Simulation summary

## tetragonal Sr2Pd3CuSb4 (space group No. 115), Bi_Sb defect (site 3 of 3), 1-in-16 replacement
GGA-PBEsol results
density of states within about 0.4 eV of the Fermi energy: 0.389 states/eV per atom

## trigonal Sn5Ge3Si4 (space group No. 156), O_Ge defect (next to 3 Ge and 1 Sn), 1-in-9 replacement
r²SCAN results
cell length a: 4.215 Å
c-axis length: 20.73 Å
average distance from the dopant site to its 4 nearest neighbors: 2.619 Å
lattice volume change on a per-atom basis: -0.441 %

## La3CoAl3Si2, (10-10) surface slab, film thickness ~12 Å, plane indexed on the ordered lattice, Lu replacing the outermost La atoms
GGA-PBEsol results
WF: 3.55 eV

## tetragonal RuNi4Al5 (space group No. 123), Ga_Al defect (site 3 of 3), 1-in-20 replacement
vdW-DF2 results
substitutional energy: 1.03 eV

## tetragonal Ca2ScPt7P3 (space group No. 119), Pt_P (q = 0) defect (4-fold site), 26-atom simulation cell, with respect to the elemental phases
GGA-PBEsol results
energy of formation: 3.29 eV

## tetragonal Rh2CoSn(100) surface (space group No. 139), t_film = 6.0 Å
DFT-LDA results
theoretical Eg: 0.00 eV

## LiBrF4 (space group I-4), S substituting for Br, 25% S
revTPSS results
net spin magnetisation per cell: 1 μ_B
maximum site-projected spin moment: 0.416 μ_B

## tetragonal Ti4CoCu3(100) surface (space group No. 107), t_film = 6.4 Å
DFT-LDA results
density of states within about 0.2 eV of the Fermi energy: 0.926 states/eV per atom

## orthorhombic ordered Hg0.5Zn0.5S(010) surface (space group No. 33), t_film = 4.0 Å
r²SCAN results
surface energy σ: 0.29 J/m2

## tetragonal W2Ir3Zn (space group No. 123), Li_Zn defect, 1-in-4 replacement
HSE results
density of states within about 0.4 eV of the Fermi energy: 0.378 states/eV per atom

## hexagonal Sc3O (space group No. 193), C_i (q = 0) defect, supercell of 24 atoms, under scandium-rich conditions
SCAN results
remark: doubtful: it includes the strain energy of another functional's geometry
energy of formation: -1.52 eV

## cubic Ta3In (space group No. 223)
r²SCAN results
mean atomic volume: 18.6 Å^3/atom

## orthorhombic Ba4Au3Al (space group No. 25)
HSEsol results
density of states within about 0.4 eV of the Fermi energy: 0.634 states/eV per atom

## hexagonal Sc2ZrS3 (space group No. 194), Mo_Zr defect, 1-in-6 replacement
PET-OMat-S (machine-learned potential) results
substitutional energy: 2.56 eV

## tetragonal Ca6Sn2NF (space group No. 139), Ge_Sn defect, 1-in-6 replacement
GGA-PBEsol results
substitutional energy: 0.52 eV

## alpha-Nb2C (space group No. 62), W_Nb defect (site 2 of 2), 1-in-16 replacement
MACE-MPA-0 (machine-learned potential) results
substitutional energy: 0.60 eV